* CdHg$_{3}$Se$_{3}$Te (R3m), S at the Te position (S$_{\mathrm{Te}}$), site fraction 1/4: PBEsol calculated electronic gap between occupied and empty levels 0.000 eV
* La$_{2}$Rh$_{4}$CuSn$_{3}$ (P-4m2), neutral native Sn interstitial (Sn$_{\mathrm{i}}$), 30 atoms per supercell: r²SCAN+SOC mean density of states in a window of roughly ±0.4 eV centred on E$_{F}$ 0.537 states/eV per atom
* IrRh (Pmmn), (110) surface plane, d$_{slab}$ = 11.0 Å: r2SCAN work function Φ 5.37 eV
* LaNi$_{2}$GeN (Cmcm), (100) surface plane, d$_{slab}$ = 5.5 Å: PBEsol+DMFT max. long-lived d moment (PM state) 0.149 Bohr magnetons, maximum short-time (τ = 0) d-shell moment 1.082 Bohr magnetons, quasiparticle mass enhancement 1.321
* CoAl$_{3}$ (P-1), neutral vacancy on the Al sublattice (V$_{\mathrm{Al}}$) (site 5 of 7), 32-atom cell, Co-rich growth conditions: LDA (remark: doubtful: it includes the strain energy of another functional's geometry) ΔE$_{f}$ 0.99 eV
* Au$_{2}$CuSn$_{3}$ (P6$_{3}$22): HISS calculated E$_{g}$ 0.00 eV
* NbCoCuIn (F-43m), (110) surface, 8.7 Å film: r²SCAN+rVV10 surface formation energy 2.08 J m⁻²
* Mg$_{5}$Ta$_{4}$ (I4/mmm): EAM (force field) (remark: doubtful: it relaxed to a cell whose proportions differ from the given one's by over 8%) mean atomic volume 20.5 Å³ per atom
* Ca2Ag5Zn2 (P4/mmm), neutral Ca interstitial, 36-atom cell: r²SCAN+SOC mean density of states in a window of roughly ±0.4 eV centred on E$_{F}$ 0.377 states/eV per atom
* Hg$_{3}$Zn$_{3}$Se$_{2}$S$_{2}$Te$_{2}$ (Cm): HSE06 mean Se–neighbor distance (4 nearest neighbors) 2.619 Å, mean S–neighbor distance (4 nearest neighbors) 2.505 Å
* Ta2RuAl3 (P63/mmc), (10-10) surface, 8.8 Å film: r2SCAN average nearest-neighbor distance ⟨d$_{NN}$⟩ 2.610 Å, slab thickness between the outermost nuclei 7.718 Å, smallest interatomic separation 2.466 Å
* Co$_{5}$Al$_{6}$ (C2/m), Pt at the Co position (Pt$_{\mathrm{Co}}$) (14-fold site), site fraction 1/15: optB86b-vdW (remark: doubtful: it includes the strain energy of another functional's geometry) substitution energy -0.58 eV